Computed values

When migration of the F interstitial in tungsten (Im-3m) is calculated with RPBE on rescaled r²SCAN geometries (remark: not checked against measurements), the migration barrier for diffusion in three dimensions (without zero-point energy) is 0.32 eV and the migration barrier for diffusion in three dimensions (with zero-point energy from r2SCAN) is 0.29 eV.
We ran r²SCAN+rVV10 on rescaled r²SCAN geometries on migration of the B interstitial in ruthenium aluminide (Pm-3m) (remark: not checked against measurements) and found that its migration barrier for diffusion in three dimensions (without zero-point energy) is 1.41 eV and its migration barrier for diffusion in three dimensions (with zero-point energy from r2SCAN) is 1.37 eV.
We ran r2SCAN on migration of the H interstitial in zirconium nitride (Fm-3m) (remark: not checked against measurements) and found that its migration barrier for diffusion in three dimensions (without zero-point energy) is 1.34 eV and its migration barrier for diffusion in three dimensions (with zero-point energy) is 1.31 eV.
We ran PBEsol on rescaled r²SCAN geometries on migration of the O interstitial in tantalum nitride (P-62m) (O kicks out N and takes its lattice site en route) (remark: not checked against measurements; a lower path may have been missed) and found that its migration barrier for diffusion in three dimensions (without zero-point energy) is 4.78 eV and its migration barrier for diffusion in three dimensions (with zero-point energy from r2SCAN) is 4.73 eV.
When P migration by the interstitial mechanism in Al3Sc (Pm-3m) is calculated with PBEsol on rescaled r²SCAN geometries (remark: not checked against measurements), the migration barrier for diffusion in three dimensions (without zero-point energy) is 1.63 eV and the migration barrier for diffusion in three dimensions (with zero-point energy from r2SCAN) is 1.63 eV.
We ran r²SCAN+rVV10 on rescaled r²SCAN geometries on N migration by the interstitial mechanism in NiSi (Pnma) (remark: not checked against measurements; one hop wasn't confirmed by a DFT saddle, so a barrier may be higher; reaching this path from the most stable site may cost more) and found that its migration barrier for diffusion in three dimensions (without zero-point energy) is 1.13 eV and its migration barrier for diffusion in three dimensions (with zero-point energy from r2SCAN) is 1.10 eV.
We ran RPBE on rescaled r²SCAN geometries on migration of the O interstitial in dititanium nitride (P4_2/mnm) (remark: not checked against measurements) and found that its migration barrier for diffusion in three dimensions (without zero-point energy) is 2.70 eV and its migration barrier for diffusion in three dimensions (with zero-point energy from r2SCAN) is 2.69 eV.
When migration of the F interstitial in trimolybdenum silicide (Pm-3n) is calculated with r2SCAN (remark: not checked against measurements), the migration barrier for diffusion in three dimensions (without zero-point energy) is 0.38 eV and the migration barrier for diffusion in three dimensions (with zero-point energy) is 0.36 eV.